Calculated properties

compound; symmetry; system; method; theoretical minimum direct band gap [eV]
cubic PbTiO3; Pm-3m; started as Pmmm; PW91; 1.711